Calculated properties

With HSE, we obtain for monoclinic C12H12Cl2CuN8O8 [C2/m] a calculated band gap Eg of 2.9 eV.